Computed values

When Bi4STe2Se3 (Cm) is calculated with r²SCAN+D3(BJ), the electron effective mass is 0.16 electron masses.
When Zr4I4BrCl3 (P1) is calculated with HSE06+D3(BJ) (remark: doubtful), the electron effective mass is 0.66 electron masses.
When Br6CrCs2Li (P-3m1) is calculated with vdW-DF2 (remark: doubtful), the electron effective mass is 1.75 electron masses.
When SrMg2I6 (C2/m) is calculated with mTASK, the electron effective mass is 0.77 electron masses.
We ran GLLB-SC on Br6GePbSn (P312) and found that its electron effective mass is 0.45 electron masses.
When Ba3LaO8RuZn (Amm2) is calculated with DFT (PBEsol) (remark: doubtful), the electron effective mass is 1.75 electron masses.
We ran PBEsol+SOC on ITeV (P21/m) (remark: doubtful) and found that its electron effective mass is 1.74 electron masses.
When a free-standing 2D crystal of PtSe8Sn2Zr (C2) (number of layers: 1) is calculated with HSE06 hybrid DFT (remark: doubtful), the electron effective mass is 0.51 electron masses.
When ordered Cs0.25Rb0.75BrF (Amm2) is calculated with mBEEF, the electron effective mass is 1.55 electron masses.
We ran rVV10 on CaGeSeO6 (P312) and found that its electron effective mass is 0.52 electron masses.
We ran HSE06 hybrid DFT on GeIr3Mn3Si2Zr3 (Imm2) (remark: doubtful) and found that its electron effective mass is 1.05 electron masses.
When AgNaPbSe2 (P2/c) is calculated with r2SCAN meta-GGA, the electron effective mass is 0.31 electron masses.